compound & symmetry & system & theory & remark & result \\
\hline
tantalum carbosulfide (Ta$_{2}$CS$_{2}$) & C2/m & - & LDA & - & density of states N(E) averaged over approximately E$_{F}$ ± 0.4 eV 0.259 states/eV per atom \\
Au$_{14}$MgMn & P4/mmm & neutral oxygen interstitial, 32-atom cell & LDA & doubtful & cell spin magnetic moment 8.729 μB \\
CoFeTa$_{4}$ & I422 & (100) slab, 12.1 Å film & PBEsol & - & workfunction 3.8 eV \\
Bi$_{2}$NiO$_{8}$Pt & P2/m & antimony-on-bismuth substitution, 1 in 4 & LDA & - & density of states N(E) averaged over approximately E$_{F}$ ± 0.4 eV 0.366 states/eV per atom; spin polarization around the Fermi energy -25.13 %; cell spin magnetic moment 3.354 μB; max. atomic spin moment m$_{s}$ 1.283 μB \\
ZrPd2Cu & I4/mmm & - & EAM (force field) & doubtful: it relaxed to a cell whose proportions differ from the given one's by over 8% & elastic tensor component C$_{11}$ 158.0 GPa; elastic tensor component C$_{12}$ 171.7 GPa; elastic tensor component C$_{13}$ 137.8 GPa; elastic tensor component C$_{33}$ 192.3 GPa; elastic tensor component C$_{44}$ 44.30 GPa \\
KAuTe2 & P4/mbm & (100) surface, 16.1 Å film & r2SCAN & - & electron affinity χ 4.3 eV \\
Co$_{3}$Nb$_{2}$Ru & P6$_{3}$/mmc & (10-10) slab, 4.1 Å film & HSE06 & - & net spin moment 0.8 μB/atom \\
GdVO3 & Pnma & (100) surface, 5.6 Å film & r2SCAN & not the ground state & IP 3.2 eV \\
Ni$_{2}$PtSi$_{4}$ & R-3m & - & HSE06 & - & density of states N(E) averaged over approximately E$_{F}$ ± 0.2 eV 0.213 states/eV per atom \\
Mo$_{2}$TaTi$_{2}$W & P4/mmm & - & PBEsol & - & density of states N(E) averaged over approximately E$_{F}$ ± 0.4 eV 1.275 states/eV per atom; VRH shear modulus G 46.71 GPa; VRH-averaged elastic modulus E 130.4 GPa; elastic tensor component C$_{11}$ 299.4 GPa; elastic tensor component C$_{12}$ 157.1 GPa; elastic tensor component C$_{13}$ 172.2 GPa \\
Mn3Co & Fm-3m & Cu substituting for Mn (next to 8 Mn), 1 in 24 & r2SCAN & - & density of states N(E) averaged over approximately E$_{F}$ ± 0.4 eV 0.832 states/eV per atom; spin polarization around the Fermi energy -2.30 %; cell spin magnetic moment 91.45 μB; max. atomic spin moment m$_{s}$ 3.592 μB \\
cubic magnesium peroxide & - & aluminum-on-magnesium substitution, 1 in 16 & HSE06 & doubtful: it includes the strain energy of another functional's geometry & substitutional energy 2.5 eV \\
AlCu$_{2}$InO$_{4}$ & C2/m & neutral aluminum-site vacancy, 32-atom cell & B3LYP & - & calculated largest gap near E$_{F}$ 1.146 eV; calculated electronic gap between occupied and empty levels 0.499 eV; cell spin magnetic moment 3 μB; max. atomic spin moment m$_{s}$ 0.386 μB \\
Ag$_{6}$Co$_{3}$Cu$_{6}$Ru & Pm & - & r2SCAN & doubtful & formation energy per atom 0.3 eV per atom \\
Al$_{2}$B$_{5}$N$_{7}$ & C2 & - & PBEsol & - & VRH shear modulus G 230.9 GPa; VRH-averaged elastic modulus E 553.8 GPa; Poisson's ratio (Voigt–Reuss–Hill average) 0.199; H$_{V}$ (empirical estimate) 34.87 GPa \\
InNbO$_{3}$ & R-3 & nanosheet, 4 layers & HSE12 & - & IP 4.4 eV \\
Ga$_{4}$Y$_{3}$Zn$_{4}$ & C2/m & neutral oxygen interstitial, 33-atom cell, from the pure elements & PBEsol & - & E$_{f}$ -3.4 eV \\
InSSeZr & R3m & (11-20) slab, 7.2 Å film & r2SCAN & - & mean nearest-neighbor separation 2.573 Å; film thickness (nucleus to nucleus) 6.316 Å; shortest nearest-neighbor distance 2.433 Å \\
Co$_{5}$Pt$_{2}$ & C2/m & - & HSEsol & - & density of states N(E) averaged over approximately E$_{F}$ ± 0.2 eV 0.351 states/eV per atom; spin polarization around the Fermi energy -38.51 %; max. atomic spin moment m$_{s}$ 2.145 μB \\
BiPb$_{3}$Ru$_{2}$ & C2/m & - & PET-MAD-S 1.6 (machine-learned potential) & doubtful & VRH shear modulus G 32.32 GPa; VRH-averaged elastic modulus E 84.95 GPa; Γ-point frequency of the computational cell's topmost phonon branch 204.9 1/cm; Poisson's ratio (Voigt–Reuss–Hill average) 0.314; aggregate compressional wave velocity V$_{P}$ 3.321 km s⁻¹; transverse sound velocity v$_{t}$ of the polycrystalline aggregate 1.728 km s⁻¹ \\
Cl$_{3}$Cr$_{2}$F$_{2}$I$_{3}$Tl$_{4}$ & C2 & - & PBEsol & - & formation energy per atom -1.1 eV per atom \\
Al$_{8}$CoHf$_{2}$ & Cmmm & tin-on-aluminum substitution (site 1 of 3), 1 in 24 & HSE06 & - & substitutional energy 1.1 eV \\
Ba$_{4}$O$_{6}$Rh & I4/mmm & - & HSE06 & - & density of states N(E) averaged over approximately E$_{F}$ ± 0.4 eV 0.277 states/eV per atom \\
Co$_{11}$Pb$_{4}$Si & Pm-3m & - & r2SCAN & doubtful & formation energy per atom 0.4 eV per atom \\